DFT results

Formula; Symmetry; Functional; Surface energy [J/m2]
Sc₅Ge₃(112̄2); P6₃/mcm, hexagonal; PBEsol; 1.52
In₂PtCa(112); Cmcm, orthorhombic; r2SCAN; 0.90